formula & case & theory & remark & initial-state In 1s binding energy relative to the average for indium in the defect-free film [eV] & In 1s binding energy shift in the initial-state approximation, relative to the same atom without the defect [eV] \\
\hline
low-density amorphous InGaZnO$_{4}$ (5.53 g/cm³) & In atom (bonded to 5 O; 2.80 Å from the defect) at interstitial H (charge -1; as a hydroxyl; nearest metals Zn at 2.6 Å, In at 2.8 Å, Ga at 2.9 Å, Ga at 2.9 Å and In at 3.1 Å) & r²SCAN & not checked against measurements; a learned potential made the glass; it may ionize in a larger cell; metals trap two of the electrons, and in HSE06 such forms are almost never as stable as charge +1; without the cell's charged background, about 0.2 eV higher per unit of positive charge; with the core hole its sign may differ & 0.00 & -0.05 \\